Task: estimate the transition-state theory on rev-vdW-DF2//r²SCAN+rVV10 (no better than guessing on published processes) result for the initial uptake of tetrakis(dimethylamido)hafnium after the inhibitor acetylacetone (enol) (100 Pa; a layer with a one-molecule gap in each cell wherever it stays) on pristine W(110) against a methylated amorphous SiO₂ model of SiOCH bearing 2.8 Si-CH₃ and 1.4 OH groups per nm² (precursor at 10 Pa) (remark: this method missed its lab check on sticking probabilities; first steps on ideal surfaces, not a film's selectivity; one patch of a glass that a learned potential made; the slab may have a lower form; this approach missed its lab check on selectivity; uptake on SiOCH may be too high; uptake on W(110) is rough).
Answer: log10 of the uptake rate on W(110) over that on SiOCH (150 °C) -5.6, log10 of the uptake rate on W(110) over that on SiOCH (250 °C) -6.6 and log10 of the uptake rate on W(110) over that on SiOCH (350 °C) -7.2